DFT results

* a-InGaZnO (In:Ga:Zn = 1:2:1), O atom (bonded to 3 In and 1 Zn; 3.65 Å from the defect) at an O vacancy holding one H (charge +1; as H on metal; the missing O was bonded to 1 In, 1 Ga and 1 Zn; nearest metals Ga at 1.7 Å, Zn at 1.9 Å, In at 2.9 Å, Zn at 3.5 Å and Ga at 3.5 Å): LAK on r²SCAN geometries (remark: such values missed their lab check; a learned potential made the glass; includes a lasting rearrangement of the glass) ¹⁷O C_Q -2.53 MHz
* HfO2 (amorphous, 6.7 surface OH per nm²), surface Hf atom (bonded to 6 O, and to Cl of the adsorbate; 1.4 Å below the adsorbate-free surface's top heavy atom) beside reacted HCl (split into Cl (on Hf) and H (on O)), coverage 0.84 × 10¹⁴ cm⁻²: PBEsol ΔSCF on r²SCAN+rVV10 geometries (remark: its lab check passed, but had no case like this; one small patch, and a learned potential made the glass; its calibration, in a metal, may not carry over; other products may be lower; less sure for a transition metal in a compound) Hf 4f7/2 XPS binding energy referred to the vacuum level of the surface before adsorption and calibrated to a single measured peak 21.10 eV